tetragonal Zn<sub>2</sub>PbSe<sub>4</sub> (space group I-42m), on the lattice of Zn2SnSe4 by PBEsol -> nearest-neighbor distance averaged over all atoms 2.478 angstrom, ⟨d⟩ from the Pb site to its 4 NNs 2.673 angstrom
trigonal TeP<sub>2</sub>O<sub>6</sub>F<sub>2</sub> (space group P-3) by HSE12s -> calculated E<sub>g</sub>^dir 5.235 eV